We ran r²SCAN+rVV10 on the reaction Ge2H6(g) → GeH3* + GeH3* (dissociative adsorption; the two halves go to facing atoms of two dimer rows) at whichever two nearby dimer atoms give the lowest path (bare Si and bare Si) on adsorbate-free Si(001)-(2×1) (lateral cell area of 2.36 nm²) (remark: a state with two lone dangling bonds may have a lower, spin-polarized form) and found that its zero-point correction to the reaction energy (from the separated reactants to the product) is 0.04 eV.
We ran r²SCAN+rVV10 on the reaction Br* + H* → HBr(g) (recombinative desorption) at the two atoms of one dimer (Si-Br and Ge-H) on otherwise bare Si(001)-(2×1) (lateral cell area of 2.36 nm²) and found that its zero-point correction to the reaction energy (to the separated products) is -0.08 eV.